First-principles data

## Cr3Nb2Si (R-3m)
LDA results
density of states N(E) averaged over approximately E_F ± 0.4 eV: 0.691 states/eV per atom

## MoTa8V (Cm)
r2SCAN results
density of states N(E) averaged over approximately E_F ± 0.4 eV: 1.197 states/eV per atom
ΔH_mix relative to V9Mo (C2/m) and Ta9Mo (C2/m): 15.64 meV atom⁻¹

## C8MoSi7 (I-4m2), substitutional Bi impurity at the Si site (Bi_Si) (site 2 of 2), 1 in every 14 substituted
r2SCAN results
density of states N(E) averaged over approximately E_F ± 0.4 eV: 0.167 states/eV per atom
spin polarization near the Fermi level: 2.34 %
total spin magnetic moment of the cell: 4.22 μ_B
maximum site-projected spin moment: 1.166 μ_B

## La3ScTe6Y2 (C2/m)
PBEsol results
density of states N(E) averaged over approximately E_F ± 0.4 eV: 0.659 states/eV per atom